Calculated properties

With r²SCAN with half a core hole, we obtain for an O atom (neighbours Zn at 1.91 Å (which has 4 O), Zn at 2.06 Å (5 O), In at 2.09 Å (5 O), In at 2.28 Å (6 O)) in InGaZnO4 with an amorphous structure (quenched sample no. 6, free of defects, convolved with a 1 eV broadening function, energies calibrated on the observed peak of ZnO) (remark: such values missed their lab check; a learned potential made the glass) an onset of the O K-edge absorption (where the cross-section reaches 0.25 Mb) of 531.46 eV, a centroid of the O K-edge absorption (over 528 to 548 eV) of 538.96 eV, a peak energy of the O K-edge absorption (1st of 5 peaks) of 533.9 eV, a peak energy of the O K-edge absorption (2nd of 5 peaks) of 536.2 eV, a peak energy of the O K-edge absorption (3rd of 5 peaks) of 538.1 eV and a peak energy of the O K-edge absorption (4th of 5 peaks) of 541.2 eV. With r²SCAN with half a core hole, we obtain for an O atom (neighbours Ga at 1.84 Å (which has 4 O), Ga at 1.95 Å (5 O), Ga at 1.99 Å (6 O)) in Ga2O3 with an amorphous structure (quenched sample no. 1, free of defects, convolved with a 1 eV broadening function, energies calibrated on the observed peak of ZnO) (remark: such values missed their lab check; a learned potential made the glass) an onset of the O K-edge absorption (where the cross-section reaches 0.25 Mb) of 532.96 eV, a centroid of the O K-edge absorption (over 528 to 548 eV) of 539.36 eV, a peak energy of the O K-edge absorption (1st of 2 peaks) of 534.5 eV and a peak energy of the O K-edge absorption (2nd of 2 peaks) of 539.5 eV. With LAK with a full core hole on r²SCAN geometries, we obtain for an O atom (neighbours Zn at 2.07 Å (which has 4 O), In at 2.13 Å (5 O), In at 2.14 Å (5 O), In at 2.14 Å (5 O); 2.26 Å from the defect) at an O vacancy (charge +2; the missing O was bonded to 4 In; nearest metals In at 2.3 Å, In at 2.3 Å, In at 2.3 Å, In at 2.5 Å and In at 3.3 Å) in amorphous indium zinc oxide with an atomic In:Zn ratio of 1:1 (smeared by 1 eV, energy axis anchored to the peak position measured for ZnO) (remark: such values missed their lab check; a learned potential made the glass; the structure isn't a minimum in HSE06; includes a lasting rearrangement of the glass) an onset of the O K-edge absorption (where the cross-section reaches 0.25 Mb) of 531.44 eV, a centroid of the O K-edge absorption (over 528 to 548 eV) of 538.31 eV, a peak energy of the O K-edge absorption (1st of 2 peaks) of 533.6 eV and a peak energy of the O K-edge absorption (2nd of 2 peaks) of 539.4 eV. Calculations on an O atom (neighbours Ga at 1.89 Å (which has 4 O), Ga at 1.91 Å (4 O), Zn at 2.06 Å (5 O), Zn at 2.11 Å (4 O)) in amorphous oxide with a metal composition of In:Ga:Zn = 1:3:6 (quenched sample no. 1, free of defects, convolved with a 1 eV broadening function, energies calibrated on the observed peak of ZnO) with LAK with a full core hole on r²SCAN geometries (remark: such values missed their lab check; a learned potential made the glass) yield an onset of the O K-edge absorption (where the cross-section reaches 0.25 Mb) of 533.22 eV, a centroid of the O K-edge absorption (over 528 to 548 eV) of 538.47 eV and a peak energy of the O K-edge absorption (the only peak) of 535.5 eV. Calculations on an O atom (neighbours Zn at 1.89 Å (which has 3 O), Zn at 2.05 Å (5 O), Zn at 2.06 Å (4 O), Zn at 2.15 Å (4 O); 2.86 Å from the defect) at an O vacancy (charge 0; the missing O was bonded to 4 Zn; nearest metals Zn at 1.7 Å, Zn at 1.8 Å, Zn at 2.0 Å, Zn at 2.1 Å and Zn at 2.8 Å) in amorphous oxide with a metal composition of In:Ga:Zn = 1:1:4 (smeared by 1 eV, energy axis anchored to the peak position measured for ZnO) with LAK with a full core hole on r²SCAN geometries (remark: such values missed their lab check; a learned potential made the glass) yield an onset of the O K-edge absorption (where the cross-section reaches 0.25 Mb) of 531.28 eV, a centroid of the O K-edge absorption (over 528 to 548 eV) of 538.38 eV, a peak energy of the O K-edge absorption (1st of 4 peaks) of 533.1 eV, a peak energy of the O K-edge absorption (2nd of 4 peaks) of 536.3 eV, a peak energy of the O K-edge absorption (3rd of 4 peaks) of 538.4 eV and a peak energy of the O K-edge absorption (4th of 4 peaks) of 544.8 eV. Calculations on an O atom (neighbours Zn at 1.95 Å (which has 4 O), Zn at 2.07 Å (4 O), Zn at 2.08 Å (4 O), In at 2.11 Å (5 O); 2.44 Å from the defect) at an O vacancy (charge 0; the missing O was bonded to 3 In and 1 Zn; nearest metals In at 2.0 Å, In at 2.0 Å, In at 2.7 Å, Zn at 2.7 Å and Zn at 2.9 Å) in amorphous indium zinc oxide with an atomic In:Zn ratio of 1:3 (smeared by 1 eV, energy axis anchored to the peak position measured for ZnO) with r²SCAN with half a core hole (remark: such values missed their lab check; a learned potential made the glass; it may ionize in a larger cell) yield an onset of the O K-edge absorption (where the cross-section reaches 0.25 Mb) of 531.83 eV, a centroid of the O K-edge absorption (over 528 to 548 eV) of 538.32 eV, a peak energy of the O K-edge absorption (1st of 2 peaks) of 534.4 eV and a peak energy of the O K-edge absorption (2nd of 2 peaks) of 546.0 eV. With LAK with a full core hole on r²SCAN geometries, we obtain for an O atom (neighbours Zn at 1.98 Å (which has 4 O), In at 2.12 Å (5 O), In at 2.17 Å (5 O), In at 2.26 Å (6 O)) in amorphous oxide with a metal composition of In:Ga:Zn = 5:1:3 (quenched sample no. 4, free of defects, convolved with a 1 eV broadening function, energies calibrated on the observed peak of ZnO) (remark: such values missed their lab check; a learned potential made the glass) an onset of the O K-edge absorption (where the cross-section reaches 0.25 Mb) of 531.88 eV, a centroid of the O K-edge absorption (over 528 to 548 eV) of 538.17 eV, a peak energy of the O K-edge absorption (1st of 2 peaks) of 534.1 eV and a peak energy of the O K-edge absorption (2nd of 2 peaks) of 540.4 eV. With r²SCAN with half a core hole, we obtain for an O atom (neighbours In at 2.07 Å (which has 6 O), In at 2.11 Å (5 O), In at 2.12 Å (5 O)) in amorphous In-Ga-Zn oxide (In:Ga:Zn = 2:1:1) (defect-free, quenched sample 4, 1 eV broadening, energy scale calibrated to ZnO's measured peak) (remark: such values missed their lab check; a learned potential made the glass) an onset of the O K-edge absorption (where the cross-section reaches 0.25 Mb) of 531.04 eV, a centroid of the O K-edge absorption (over 528 to 548 eV) of 538.45 eV, a peak energy of the O K-edge absorption (1st of 4 peaks) of 534.4 eV, a peak energy of the O K-edge absorption (2nd of 4 peaks) of 537.3 eV, a peak energy of the O K-edge absorption (3rd of 4 peaks) of 539.4 eV and a peak energy of the O K-edge absorption (4th of 4 peaks) of 544.4 eV. Calculations on the mean spectrum of 8 random O atoms in amorphous oxide with a metal composition of In:Ga:Zn = 4:1:1 (quenched sample no. 2, free of defects, convolved with a 1 eV broadening function, energies calibrated on the observed peak of ZnO) with LAK with a full core hole on r²SCAN geometries (remark: such values missed their lab check; a learned potential made the glass) yield an onset of the O K-edge absorption (where the cross-section reaches 0.25 Mb) of 531.78 eV, a centroid of the O K-edge absorption (over 528 to 548 eV) of 538.41 eV, a peak energy of the O K-edge absorption (1st of 2 peaks) of 534.6 eV and a peak energy of the O K-edge absorption (2nd of 2 peaks) of 536.6 eV. With r²SCAN with half a core hole, we obtain for an O atom (neighbours In at 2.01 Å (which has 5 O), In at 2.07 Å (5 O), In at 2.08 Å (6 O); 2.83 Å from the defect) at an O vacancy (charge 0; the missing O was bonded to 3 In; nearest metals In at 1.7 Å, In at 1.8 Å, In at 2.2 Å, In at 3.2 Å and Ga at 3.6 Å) in amorphous oxide with a metal composition of In:Ga:Zn = 3:1:1 (smeared by 1 eV, energy axis anchored to the peak position measured for ZnO) (remark: such values missed their lab check; a learned potential made the glass) an onset of the O K-edge absorption (where the cross-section reaches 0.25 Mb) of 530.82 eV, a centroid of the O K-edge absorption (over 528 to 548 eV) of 538.77 eV, a peak energy of the O K-edge absorption (1st of 3 peaks) of 533.2 eV, a peak energy of the O K-edge absorption (2nd of 3 peaks) of 535.4 eV and a peak energy of the O K-edge absorption (3rd of 3 peaks) of 539.9 eV. Calculations on the mean spectrum of 32 random O atoms in amorphous oxide with a metal composition of In:Ga:Zn = 1:3:2 (defect-free, 1 eV broadening, energy axis calibrated against the measured ZnO peak) with r²SCAN with a full core hole (remark: such values missed their lab check; a learned potential made the glass) yield an onset of the O K-edge absorption (where the cross-section reaches 0.25 Mb) of 532.24 eV, a centroid of the O K-edge absorption (over 528 to 548 eV) of 538.67 eV and a peak energy of the O K-edge absorption (the only peak) of 534.7 eV. Calculations on an O atom (of a hydroxyl; neighbours In at 2.24 Å (which has 6 O), In at 2.28 Å (6 O), In at 2.36 Å (6 O); H at 0.974 Å; 0.97 Å from the defect) at interstitial H (charge +1; as a hydroxyl; nearest metals In at 2.5 Å, In at 2.6 Å, In at 2.7 Å, In at 2.9 Å and In at 3.1 Å) in amorphous oxide with a metal composition of In:Ga:Zn = 10:1:1 (smeared by 1 eV, energy axis anchored to the peak position measured for ZnO) with r²SCAN with half a core hole (remark: such values missed their lab check; a learned potential made the glass; includes a lasting rearrangement of the glass) yield an onset of the O K-edge absorption (where the cross-section reaches 0.25 Mb) of 533.45 eV, a centroid of the O K-edge absorption (over 528 to 548 eV) of 539.58 eV and a peak energy of the O K-edge absorption (the only peak) of 537.7 eV. With r²SCAN with a full core hole, we obtain for an O atom (of a hydroxyl; neighbours In at 2.16 Å (which has 6 O), In at 2.31 Å (6 O); H at 0.969 Å; 0.97 Å from the defect) at interstitial H (charge +1; as a hydroxyl; nearest metals In at 2.6 Å, In at 2.7 Å, Zn at 2.7 Å, Zn at 2.8 Å and Zn at 3.0 Å) in amorphous oxide with a metal composition of In:Ga:Zn = 2:1:2 (smeared by 1 eV, energy axis anchored to the peak position measured for ZnO) (remark: such values missed their lab check; a learned potential made the glass) an onset of the O K-edge absorption (where the cross-section reaches 0.25 Mb) of 532.85 eV, a centroid of the O K-edge absorption (over 528 to 548 eV) of 539.00 eV, a peak energy of the O K-edge absorption (1st of 3 peaks) of 534.9 eV, a peak energy of the O K-edge absorption (2nd of 3 peaks) of 538.0 eV and a peak energy of the O K-edge absorption (3rd of 3 peaks) of 542.4 eV. With r²SCAN with a full core hole, we obtain for an O atom (neighbours Zn at 1.93 Å (which has 4 O), Zn at 1.96 Å (5 O), In at 2.12 Å (5 O), Zn at 2.32 Å (5 O)) in amorphous oxide with a metal composition of In:Ga:Zn = 4:2:3 (quenched sample no. 4, free of defects, convolved with a 1 eV broadening function, energies calibrated on the observed peak of ZnO) (remark: such values missed their lab check; a learned potential made the glass) an onset of the O K-edge absorption (where the cross-section reaches 0.25 Mb) of 531.44 eV, a centroid of the O K-edge absorption (over 528 to 548 eV) of 538.39 eV, a peak energy of the O K-edge absorption (1st of 4 peaks) of 534.2 eV, a peak energy of the O K-edge absorption (2nd of 4 peaks) of 536.3 eV, a peak energy of the O K-edge absorption (3rd of 4 peaks) of 539.1 eV and a peak energy of the O K-edge absorption (4th of 4 peaks) of 541.4 eV. Calculations on an O atom (neighbours In at 2.07 Å (which has 5 O), In at 2.17 Å (6 O), In at 2.24 Å (6 O); 2.66 Å from the defect) at an O vacancy (charge +2; the missing O was bonded to 4 In; nearest metals In at 2.1 Å, In at 2.2 Å, In at 2.3 Å, In at 2.7 Å and In at 3.5 Å) in amorphous In2O3 (1 eV broadening, energy scale calibrated to ZnO's measured peak) with r²SCAN with a full core hole (remark: such values missed their lab check; a learned potential made the glass; the structure isn't a minimum in HSE06; includes a lasting rearrangement of the glass) yield an onset of the O K-edge absorption (where the cross-section reaches 0.25 Mb) of 530.71 eV, a centroid of the O K-edge absorption (over 528 to 548 eV) of 538.15 eV, a peak energy of the O K-edge absorption (1st of 4 peaks) of 533.2 eV, a peak energy of the O K-edge absorption (2nd of 4 peaks) of 535.7 eV, a peak energy of the O K-edge absorption (3rd of 4 peaks) of 538.5 eV and a peak energy of the O K-edge absorption (4th of 4 peaks) of 540.9 eV.